With r2SCAN with HSE06 band edges, we obtain for Gd on the Al site (Gd_Al) in monoclinic Al3 N4 Y1 (Cm, No. 8) (ordered alloy, lattice site 2a, coordination shell N ×4 at avg. 1.96 Å, best-case growth for forming this defect, Δμ(Gd) = -2.62 eV, Δμ(Al) = -2.23 eV w.r.t. the pure elements) (remark: the host itself is unstable; the chemical potentials are unsure; not converged with the cell's size; the guest's 4f shell is frozen; not checked against measurements) an E_f(q = 0, E_F = E_VBM) of 0.31 eV, an E_f(q = -1, E_F = E_VBM) of 4.47 eV and a formation energy (E_F = E_g/2) of 0.31 eV.
With r2SCAN with HSE06 band edges, we obtain for W on the La site (W_La) in rhombohedral perovskite LaAlO3 (best-case growth conditions for incorporation, μ_W = 0 eV and μ_La = -4.83 eV with the elemental standard states as zero) (remark: not checked against measurements) an E_f(q = +3, E_F = E_VBM) of -4.35 eV, an E_f(q = +2, E_F = E_VBM) of -1.54 eV, an E_f(q = +1, E_F = E_VBM) of 0.63 eV, an E_f(q = 0, E_F = E_VBM) of 4.45 eV, an E_f(q = -1, E_F = E_VBM) of 9.17 eV and an E_f(q = -2, E_F = E_VBM) of 14.42 eV.
With r2SCAN with HSE06 band edges, we obtain for Ca on the Zr site (Ca_Zr) in ordered Hf0.5Zr0.5O2 (P-1, No. 2) (chemically ordered alloy, growth conditions giving the lowest formation energy, Δμ(Ca) = -5.74 eV, Δμ(Zr) = -9.04 eV with respect to elemental Ca and Zr) (remark: not checked against measurements) an E_f(q = 0, E_F = E_VBM) of 3.47 eV, an E_f(q = -2, E_F = E_VBM) of 5.68 eV and a formation energy (E_F = E_g/2) of 0.30 eV.
Calculations on Cl on the Te site (Cl_Te) in monoclinic Bi1 Sb1 Te3 (P2/m, No. 10) (ordered alloy, 1e site, 2Sb+4Bi neighbours, mean bond 3.23 Å, Cl at -1.58 eV and Te at -0.22 eV relative to their elemental phases, under the growth that favours the defect most) with r2SCAN+rVV10 with HSE06 band edges + a hydrogenic model with r2SCAN's band mass (remark: an unsure finite-size correction; not checked against measurements) yield an E_f(q = 0, E_F = E_VBM) of 0.64 eV.
Calculations on the Ag interstitial (Ag_i) in inverse spinel Zn2SnO4 (P4122, No. 91) (at the chemical-potential limit giving the lowest formation energy, Δμ(Ag) = 0 eV (elemental reference)) with r2SCAN with HSE06 band edges + a hydrogenic model with r2SCAN's band mass (remark: a lower state may be missing; not checked against measurements) yield an E_f(q = 0, E_F = E_VBM) of 4.07 eV.
Calculations on La on Pb's site in rock-salt PbSe (Fm-3m) (in the growth that favours it most, with chemical potentials relative to the elements of -3.87 eV for La and 0 eV for Pb) with r2SCAN+rVV10 with HSE06 band edges + a hydrogenic model with r2SCAN's band mass (remark: not checked against measurements) yield an E_f(q = 0, E_F = E_VBM) of 0.19 eV.
Calculations on Cu on the Ce site in ceria (CeO2) (at the chemical-potential limit giving the lowest formation energy, Δμ(Cu) = -0.47 eV, Δμ(Ce) = -8.97 eV (elemental references)) with r2SCAN with HSE06 band edges (remark: an unsure finite-size correction; not checked against measurements) yield an E_f(q = +5, E_F = E_VBM) of -2.02 eV.
Calculations on Cu on Ga's site in GaAl3P4 (P-43m) (an ordered alloy, in the growth that favours it most, with chemical potentials relative to the elements of -0.08 eV for Cu and -0.84 eV for Ga) with r2SCAN with HSE06 band edges (remark: not checked against measurements) yield an E_f(q = +1, E_F = E_VBM) of 1.69 eV, an E_f(q = 0, E_F = E_VBM) of 1.85 eV, an E_f(q = -1, E_F = E_VBM) of 2.65 eV, an E_f(q = -2, E_F = E_VBM) of 3.96 eV and a formation energy (E_F = E_g/2) of 1.49 eV.
With r2SCAN with HSE06 band edges, we obtain for Er on the Al site (Er_Al) in monoclinic ordered Sc0.125Al0.875N (Cm, No. 8) (ordered alloy, substitution at a 2a site surrounded by 4 nitrogen atoms on average 1.91 Å away, with erbium and aluminum chemical potentials of 0 and 0 eV referenced to the pure elements) (remark: not converged with the cell's size; the guest's 4f shell is frozen; not checked against measurements) an E_f(q = 0, E_F = E_VBM) of 0.75 eV, an E_f(q = -1, E_F = E_VBM) of 6.20 eV and an E_f(q = -2, E_F = E_VBM) of 12.03 eV.
Calculations on Bi on P's site in InAlP2 (P-4m2) (in the growth that favours it most, with chemical potentials relative to the elements of 0 eV for Bi and -0.58 eV for P) with r2SCAN with HSE06 band edges (remark: not checked against measurements) yield an E_f(q = +2, E_F = E_VBM) of 1.12 eV, an E_f(q = 0, E_F = E_VBM) of 1.19 eV and a formation energy (E_F = E_g/2) of 1.19 eV.
Calculations on As on the O site (As_O) in cubic Sc2O3 (best-case growth conditions for incorporation, μ_As = 0 eV and μ_O = -4.31 eV with the elemental standard states as zero) with r2SCAN with HSE06 band edges (remark: not checked against measurements) yield an E_f(q = +2, E_F = E_VBM) of -0.93 eV.
With r2SCAN with HSE06 band edges, we obtain for interstitial Li in B4C (Cm) (in the growth that favours it most, with chemical potentials relative to the elements of -1.25 eV for Li) (remark: a lower state may be missing; not checked against measurements) an E_f(q = +1, E_F = E_VBM) of 0.09 eV and a formation energy (E_F = E_g/2) of 1.98 eV.
Calculations on Se on the O site (Se_O) in YAG (Y3Al5O12) (Ia-3d, No. 230) (best-case growth conditions for incorporation, μ_Se = 0 eV and μ_O = -3.04 eV with the elemental standard states as zero) with r2SCAN with HSE06 band edges (remark: the defect may not keep this charge in a larger cell; not checked against measurements) yield an E_f(q = -1, E_F = E_VBM) of 10.42 eV.
Calculations on Zr on the Si site (Zr_Si) in orthorhombic C1 N4 Si2 (Aea2, No. 41) (Δμ_Zr = -4.49 eV, Δμ_Si = -2.98 eV, relative to the elemental phases) with r2SCAN with HSE06 band edges (remark: the host itself is unstable; the chemical potentials are unsure; not converged with the cell's size; an unsure finite-size correction; not checked against measurements) yield an E_f(q = -3, E_F = E_VBM) of 16.42 eV.
With r2SCAN with HSE06 band edges, we obtain for Pd on the Mg site (Pd_Mg) in cubic ordered Mg0.25Zn0.75Se (P-43m, No. 215) (chemically ordered alloy, growth conditions giving the lowest formation energy, Δμ(Pd) = -0.17 eV, Δμ(Mg) = -2.34 eV with respect to elemental Pd and Mg) (remark: not checked against measurements) an E_f(q = +1, E_F = E_VBM) of 0.79 eV, an E_f(q = 0, E_F = E_VBM) of 1.55 eV, an E_f(q = -1, E_F = E_VBM) of 3.14 eV, an E_f(q = -2, E_F = E_VBM) of 5.79 eV and a formation energy (E_F = E_g/2) of 1.55 eV.
Calculations on Pt on In's site in InAl3As4 (P-43m) (an ordered alloy, in the growth that favours it most, with chemical potentials relative to the elements of -1.24 eV for Pt and -0.51 eV for In) with r2SCAN with HSE06 band edges (remark: not checked against measurements) yield an E_f(q = +2, E_F = E_VBM) of 2.14 eV, an E_f(q = +1, E_F = E_VBM) of 2.24 eV, an E_f(q = 0, E_F = E_VBM) of 2.78 eV, an E_f(q = -1, E_F = E_VBM) of 3.97 eV, an E_f(q = -2, E_F = E_VBM) of 5.63 eV and an E_f(q = -3, E_F = E_VBM) of 7.71 eV.